Computed values

Within HSE06 on r2SCAN geometries, a Zn atom (neighbours O at 1.98, 2.03, 2.08, 2.15 and 2.49 Å; nearest metal Zn at 2.91 Å; 3.92 Å from the defect) at an O vacancy (charge +1; the missing O was bonded to 1 In, 1 Ga and 2 Zn; nearest metals Ga at 1.6 Å, In at 2.1 Å, Zn at 2.2 Å, Zn at 2.9 Å and Zn at 2.9 Å) in amorphous oxide with a metal composition of In:Ga:Zn = 5:1:6 (remark: a learned potential made the glass; it may ionize in a larger cell; this form is never the stable one in HSE06) is found to have a s-orbital spin population in the atom's PAW sphere of 0.003 electrons, an on-site p spin magnetisation within the PAW radius of 0.003 electrons and a net spin of d character in the atom's projector augmented-wave sphere of 0.002 electrons.